w-AlN, defect pair of a lithium substitutional on aluminum and a sulfur substitutional on nitrogen (LiAl–SN), charge 0, spin 1/2, about Cs symmetry, nucleus: Al with 4 N at 1.87 to 1.90 Å, 1.9 Å from the atom with the most spin, mean of 2 alike by DD-PBE0 on HSE06 geometries (remark: the isotropic part lacks core polarization) => ²⁷Al isotropic hyperfine coupling constant -27.0 MHz, ²⁷Al dipolar hyperfine coupling b (A∥ = a_iso + 2b) 1.20 MHz
a-In-Ga-O (cation ratio In:Ga = 1:2), O atom (bonded to 2 In and 1 Ga at 1.95 to 2.23 Å), no defects, quench #5 by r2SCAN (remark: such values missed their lab check; a learned potential made the glass) => ¹⁷O NMR quadrupolar coupling parameter C_Q 3.81 MHz, quadrupolar asymmetry parameter ηQ 0.62
monoclinic ZrO2, nitrogen substitutional on oxygen (NO), O site in a shell of 3 Zr, mean radius 2.09 Å, charge states +1 and 0 with net moments of 0 μB and 1 μB respectively by r2SCAN (remark: one charge is never the lowest (negative U); a lower electronic state was found; from an extrapolated curve; such values missed their lab check) => structural relaxation energy of the q = 0 state from the atomic positions of the q = +1 state 3.61 eV
bare (010) facet of the β polymorph of Ga2O3, ordered monolayer of the thiol C18H38S (R-SH → RS* + H*, R = octadecyl, H* on a surface anion), grafting density 1.46 molecules/nm², 1 per simulation cell by r2SCAN+rVV10 on rev-vdW-DF2 geometries (remark: not checked against measurements; the uncoated surface has a lower, rebuilt form; includes a rearrangement of the surface) => reaction energy per molecule relative to the uncoated surface and gas-phase molecules (negative = favorable) -4.36 eV
4H polytype SiC(11-20), adsorbed H coverage 7.5 nm⁻² on the initially clean surface, removal of one surface atom as SiH(g), cell area 1.07 nm² by rev-vdW-DF2//r2SCAN+rVV10 (remark: not checked against measurements; an upper bound) => removal energy of the most easily removed site found, with surface species providing any ligands 7.85 eV
SiCl3F* → SiCl3* + F* on the Ni/Si-terminated NiSi(010) surface (lattice parameters b < a < c) by harmonic transition-state theory on r2SCAN+rVV10//rev-vdW-DF2 (remark: the same calculation in rev-vdW-DF2 missed its lab check on barriers; only an estimate, as no saddle converged) => log10 of the forward rate coefficient in s⁻¹ at 200 °C 8.2, log10 of the forward rate coefficient in s⁻¹ at 300 °C 8.8, log10 of the forward rate coefficient in s⁻¹ at 400 °C 9.3, log10 of the backward rate constant in site⁻¹ s⁻¹ at 300 °C and unit coverages -1.7, log10 of the probability of reaction per surface impingement from the gas at 300 °C -3.8
gas-phase abstraction MoH2(EtCp)2 + CH3 → MoH2(cyclo[C(CH2CH2)CHCHCHCH])(EtCp) + CH4 by ωB97M-V//ωB97X-D3(BJ) (remark: this method missed its lab check on transition metals' reaction enthalpies) => enthalpy of reaction at 298 K -14.1 kJ/mol, ΔG of reaction at 100 °C and 1 bar -13.7 kJ/mol, ΔG of reaction at 200 °C and 1 bar -13.6 kJ/mol, ΔG of reaction at 300 °C and 1 bar -13.4 kJ/mol, ΔG of reaction at 400 °C and 1 bar -13.2 kJ/mol
reaction SiH2Cl2* → SiHCl2* + H* on Si-terminated C54-TiSi2(111) precovered with 3.9 (Cp) per nm², A = 1.82 nm² by harmonic transition-state theory on RPBE//rev-vdW-DF2 (remark: the layer has a lower arrangement that the search missed; the barrier may be too high, as the path starts above the reactants' lowest state; the surface itself rearranges; the layer rearranges into a higher form than its reference, and a lower one may exist; the saddle is mainly another motion than the bond's breaking) => log10 of the reactive uptake coefficient at 300 °C, excluding site blocking by the layer -22.8
the reaction SiH3Cl* → SiH2Cl* + H* on Co/Si-terminated CoSi(100) precovered with 3.2 Me-amd per nm², 1.56 nm² cell, Me-amd: N,N'-dimethylacetamidinate by harmonic transition-state theory on RPBE//rev-vdW-DF2 (remark: the layer rearranges into a lower form than its reference; the layer has a lower arrangement that the search missed; the surface itself rearranges; the layer rearranges into a higher form than its reference, and a lower one may exist) => log10 of the backward rate constant in site⁻¹ s⁻¹ at 300 °C and unit coverages 7.3
W (Im-3m), periodically ordered alloy containing 1 Hf_W per 16 W lattice sites, uncharged W15Hf ordered cell, symmetry Pm-3m, pulled along [100] under uniaxial stress by r2SCAN => transverse strain ε⊥ orthogonal to [010] and the load under an applied tensile strain of 15% -4.2 %, transverse strain ε⊥ orthogonal to [010] and the load under an applied tensile strain of 17.5% -5.1 %, transverse strain ε⊥ orthogonal to [010] and the load under an applied tensile strain of 20% -6.0 %
fourth transition state in the aqueous cleavage of the Si-H bond of SiF3-H by HF2⁻ with NH4⁺, 3 further explicit waters, etchant at 1 mol/L, its parts already together, associative path; at this point: Si-F forms and H transfer by B3LYP-D4/C-PCM => Si(central)–H(leaving) bond length 1.476 angstrom, imaginary frequency magnitude 89 cm^-1, length of the partially formed Si-F bond 2.375 angstrom, angle between the forming bond and the leaving-group bond 78 °
zinc-blende GaP, defect pair of a tellurium substitutional on phosphorus and a zinc substitutional on gallium (TeP–ZnGa), lowest-energy structure taken separately for each charge by HSE06 (remark: not checked against measurements) => minimum principal component of the elastic dipole tensor for q = 0 (positive = expansive) 7.3 eV, second-largest principal component of the elastic dipole tensor for charge state 0 (positive if the defect expands the lattice) 8.2 eV, highest principal component of the elastic dipole tensor, P_max (charge state 0, positive for expansion of the host) 8.2 eV
amorphous Al2O3 film on amorphous SiO2, O atom (bonded to 3 Al at 1.80 to 2.09 Å; 3.9 Å from the defect's centre; 2.7 Å into the amorphous Al2O3 from the interface) at interstitial H (charge +1; 0.1 Å into the amorphous Al2O3 from the interface) in a stack by PBEsol ΔSCF on HSE06 geometries (remark: atoms' shifts narrowly missed their lab check; one small model of the interface; includes a wider rearrangement of the stack) => O 1s binding energy shift with respect to the same atom without the defect 1.29 eV, initial-state component of the O 1s CLS vs. the same atom in the defect-free cell 1.35 eV, O 1s ΔBE, final-state part (with defect minus without, same atom) -0.06 eV
(Ga, P) co-doped monoclinic Hf0.5Zr0.5O2 (P21/c) with 6.25% Ga and 6.25% P on the cation sites, fully relaxed Hf14Zr14Ga2P2O64 supercell, one special quasi-random structure by PBEsol (remark: not checked against measurements) => energy relative to the polar orthorhombic Pca2_1 phase -59.6 meV per formula unit
near-interface V_Ga for SiO2 on polar-face Al0.25Ga0.75N, in Al0.25Ga0.75N, 3.9 Å from interface 2 (Al0.25Ga0.75N (000-1), N face, against SiO2), 4 N neighbours by HSE06 (remark: one site in one model; the defect moves or rebonds away from this site; not converged with the cell's size; this method missed its lab check; includes rebonding) => vertical charge transition level above the Al0.25Ga0.75N VBM (charge +3 → +2) 2.23 eV, E_relax after vertical transition (+3 → +2) 1.10 eV, vertical charge transition level above the Al0.25Ga0.75N VBM (charge +2 → +3) -0.01 eV, E_relax after vertical transition (+2 → +3) 1.15 eV, ΔQ (+3/+2) 4.3 amu^½ Å
bare Si0.5Ge0.5(100), with buckled dimers (p(2×2)), O atom (bonded to H and C, and to Si of the surface) of intact adsorbed EtOH, coverage 0.82 per nm² by PBEsol ΔSCF on r2SCAN+rVV10 geometries (remark: one random arrangement of the alloy) => O 1s core-level binding energy (CLBE, from the surface's pre-adsorption vacuum level, aligned to one measured peak) 539.46 eV
H-terminated Ge(110) (one H per surface Ge atom), etch step (*Ge)(*GeH)2GeF + HF(g) + NH3(g) → (*GeH)2GeF2 + *GeH + NH3(g) (HF breaking the Ge-Ge back bond, with NH3 as the proton's relay), in-plane cell area of 1.36 nm² by HSE06-D3(BJ)//r2SCAN+rVV10 with a ωB97M-V cluster correction (remark: not checked against measurements) => pre-reaction coadsorption energy of the two molecules (negative values indicate binding) -0.94 eV, overall reaction energy (isolated reactants to isolated products) -0.01 eV, final-state energy relative to the separated reactants (products still adsorbed) -0.28 eV, E_des of the gaseous product 0.26 eV
β-Si3N4(0001) with surface group densities of 6.0 nm⁻² for OH and 6.0 nm⁻² for NH, etch step (*N)2(*NH)Si(OH) + HF(g) + NH3(g) → (*N)2(*NH)SiF + H2O(g) + NH3(g) (HF replacing OH, with NH3 as the proton's relay), in-plane cell area of 1.50 nm² by HSE06-D3(BJ)//r2SCAN+rVV10 with a CCSD(T) cluster correction (remark: r2SCAN+rVV10 missed its lab check on barriers; a higher saddle may lie on the way; a lower path may exist; the saddle covers only a later part of the step; the surface is metastable, as it has a lower form) => ΔETS vs. isolated reactants 0.25 eV
amorphous Ta50C25N25 with one Ta atom replaced by Be, mean value over the sites sampled by RPBE on r2SCAN geometries (remark: not checked against measurements; a learned potential made the glass; only 2 sites gave a value; sites were chosen for an easy hop of the host's atom) => jump barrier into an adjacent tantalum vacancy 0.44 eV
vapor-phase conversion of Ga(CH3)3 to Ga(N(CH3)2)(CH3)2 by protonolysis with HN(CH3)2 (byproduct CH4) by ωB97X-D3(BJ) => distance between the Ga and C atoms of the reacting bond in the first reactant 1.97 angstrom, Mayer bond index for the Ga-C bond that reacts in the first reactant 1.03, net charge on the Ga atom in reactant 1 by Hirshfeld partitioning 0.52 e, second reactant's reacting H–N bond length 1.01 angstrom, Mayer bond order in reactant 2 of the H–N bond involved in the reaction 0.98
the reaction Al(CH3CH(CH2)CH3)F* → Al(CH3CH(CH2)CH3)* + F* on Al-terminated NiAl(100) by harmonic transition-state theory on optB88-vdW//rev-vdW-DF2 (remark: the same calculation in rev-vdW-DF2 missed its lab check on barriers) => log10 of the forward rate coefficient in s⁻¹ at 200 °C 9.0, log10 of the forward rate coefficient in s⁻¹ at 300 °C 9.6, log10 of the forward rate coefficient in s⁻¹ at 400 °C 10.1, log10 of the backward rate constant in site⁻¹ s⁻¹ at 300 °C and unit coverages 5.9
solid Fe(C10H14O2)(CO)3 (C10H14O2 has SMILES CC(=O)OC1=CC(C)(C)CC=C1), molecular crystal, space group P-1, Z = 2 in the primitive cell by rev-vdW-DF2 => density 1.567 g/cm^3, lowest optic mode frequency at the Brillouin-zone centre 30 cm^-1
aqueous silicon–hydrogen bond oxidation in the SiH(SiH3)(OH)–H cluster model of Si with H2O2 as the oxidizer, 3 addl. explicit H2O, 1 M etchant, alt. path (not lowest found), stepwise oxidation by ωB97M-V/C-PCM//B3LYP-D4 (remark: this method missed its lab check; probably too high, as this functional overestimates saddles with a long O-O bond) => Gibbs free energy of activation ΔG‡ at 25 °C for the greatest climb from the reactants or any previously reached minimum 128.1 kJ/mol
α-cristobalite SiO2(101) with 4.9 NH2 per 100 Å², etch step (*O)2SiF2 + HF(g) + HF(g) → (*O)SiF3 + *OH + HF(g) (HF breaking the Si-O back bond, with a second HF as the proton's relay; once the site has reacted with 1 HF), in-plane cell area of 1.63 nm² by HSE06-D3(BJ)//r2SCAN+rVV10 (remark: the surface is metastable, as it has a lower form) => calculated band gap of the thin slab before the reaction step, including surface states 6.05 eV, HOMO level of the slab before the etch step (E_vac = 0) -6.88 eV, position of the slab's lowest empty level prior to reaction, with the vacuum level set to zero -0.83 eV, calculated thin-slab band gap including surface states after the reaction step and removal of any gaseous product 5.89 eV, slab HOMO energy vs. vacuum after reaction, with any gas-phase product removed -6.75 eV, position of the slab's lowest empty electronic level after the step and loss of any gaseous product (vacuum level set to zero) -0.86 eV
h-BN, interstitial hydrogen (H_i), total magnetic moment 1 μB for q = 0 and 0 μB for q = -1 by HSE06 (remark: one charge is never the lowest (negative U); such energies were too low in their lab check) => vertical luminescence energy for conduction-band electron capture, initial defect charge 0 1.95 eV, vertical defect-to-conduction-band transition energy, initial charge -1 3.89 eV, vertical emission energy for radiative capture of a hole by the defect in charge state -1 1.65 eV, vertical optical ionization energy, hole to the valence band, initial charge state 0 3.60 eV
gas-phase reaction MoH2Cp2 + Si(NH2)(OSiH3)3 → MoH(NH2)Cp2 + SiH(OSiH3)3, second reactant: a molecular model of an amino group on oxide; surface modeled: silicon oxynitride by ωB97X-D3(BJ) => entropy of activation at 298 K and 1 bar (singlet pathway, from separated reactants) -245.6 J/(mol K), zero-point energy correction to the activation enthalpy from separated reactants (singlet pathway) 13.9 kJ/mol
the reaction Sc(N(CH3)2)3(g) + 1/2 Si2H6(g) → ScSi(s) + 3 CH3NCH2(g) + 3 H2(g) by CCSD(T) with measured sublimation enthalpies and rev-vdW-DF2's formation energy of the solid => enthalpy of reaction at 298 K 2.11 eV
a-Ga-Zn-O (cation ratio Ga:Zn = 2:1), O atom (neighbours Ga at 1.86 Å (which has 4 O), Ga at 1.89 Å (4 O), Ga at 1.90 Å (4 O)), no defects, quench #8 by r2SCAN ΔSCF (remark: not checked against measurements; a learned potential made the glass) => O 1s core-level binding energy shift relative to the O average in the defect-free film 0.50 eV
NH3-facilitated water attack on cluster-modeled SiGe (Si(GeH3)3-GeH3) with Si-Ge bond rupture in an aqueous medium, microsolvated by 3 extra waters, 1 mol/L etchant, associative route by ωB97M-V/SMD//B3LYP-D4 (remark: this method missed its lab check; the change with temperature is unreliable; ωB97M-V's barriers for Ge and SiGe are far above those from measured etch rates) => Gibbs free energy of activation ΔG‡ at 80 °C for the greatest climb from the reactants or any previously reached minimum 101.1 kJ/mol, log10 of the Eyring rate constant per bond (s⁻¹) at 80 °C and 1 M etchant -2.1
1T-HfS2 (P-3m1), Er on Hf's site by HSE06 (remark: not checked against measurements) => maximum stable charge state, q_max 0.00 e, lowest stable charge state -1 e
the aqueous equilibrium [WOCl(OH)2(H2O)2] ⇌ [WOCl(OH)3(H2O)]⁻ + H⁺ by r2SCAN-D4/SMD//B3LYP-D4 with 12 explicit outer waters (remark: the same calculation in ωB97M-V/SMD missed its lab check; the method's mean absolute error on like measurements is 2.6 log units) => negative base-10 logarithm of the acid dissociation constant at 25 °C 2.6
bixbyite In2O3 (Ia-3), W on In's site next to Zn on In's site, charge +2, on the In site with 6 O at 2.13 to 2.23 Å by r2SCAN => Bader atomic charge at a single In site (distance to defect centre: 4.3 Å) 1.94 e, Bader atomic charge at a single In site (distance to defect centre: 4.9 Å) 1.94 e